harmonic transition-state theory on rev-vdW-DF2 gives NH* → H* + N* on NH-precovered Ir(211) (9.1 NH/nm²) (1.09 nm² cell) (remark: this method missed its lab check on clean surfaces' barriers; the layer rearranges into a higher form than its reference, and a lower one may exist; the barrier may be too high, as the path starts above the reactants' lowest state) a log₁₀(k_−1/s⁻¹), reverse step, per site with θ = 1 for each reacting adsorbate, T = 300 °C of 6.6. harmonic transition-state theory on rev-vdW-DF2 predicts that the elementary step CH$_{3}$CH$_{2}$OH* → CH$_{3}$CHOH* + H* on F-covered Ru(0001) with 11.8 preadsorbed F atoms per nm² (1.02 nm² cell) (remark: this method missed its lab check on clean surfaces' barriers; includes a transfer of charge that depends on the cell, and is probably overstated) has a log₁₀(k_−1/s⁻¹), reverse step, per site with θ = 1 for each reacting adsorbate, T = 300 °C of -0.9.